Computed values

According to r2SCAN meta-GGA, Sr₂ScAgTe₄ (No. 10) has a mean atomic volume of 32 Å3/atom.

At the PET-MAD-S 1.6 (machine-learned potential) level, Ti₄P₅ (No. 87) shows a mean atomic volume of 17 Å3/atom.

At the r2SCAN+rVV10 level, PdSeICl (P-1) shows a mean atomic volume of 27 Å3/atom.

At the DFT (PBEsol) level, Ag₄Hg₂Ge₂Te₃SSe₄ (No. 1) shows a mean atomic volume of 27 Å3/atom.